Calculations on ScPtZn2 [Pmmn, no. 59] with r²SCAN yield an average imaginary part of the interband relative permittivity (800–2500 nm) of 14. Calculations on V2Mo3Ru [I41/amd, no. 141] with r²SCAN yield an average imaginary part of the interband relative permittivity (800–2500 nm) of 48. Calculations on HfZrBiAs [P-6m2, no. 187] with r²SCAN yield an average imaginary part of the interband relative permittivity (800–2500 nm) of 34. With r²SCAN, we obtain for LaMgZnGe2 [I-4m2] an average imaginary part of the interband relative permittivity (800–2500 nm) of 21. With r²SCAN, we obtain for TiRh2Cu [P4/mmm, no. 123] an average imaginary part of the interband relative permittivity (800–2500 nm) of 31. With r²SCAN, we obtain for BaMg2PtIn [I4mm, no. 107] an average imaginary part of the interband relative permittivity (800–2500 nm) of 36. With r²SCAN, we obtain for VFe2Pd [P4/mmm, no. 123] an average imaginary part of the interband relative permittivity (800–2500 nm) of 30. Calculations on Ti5Si2As [I4/mcm] with r²SCAN yield an average imaginary part of the interband relative permittivity (800–2500 nm) of 31.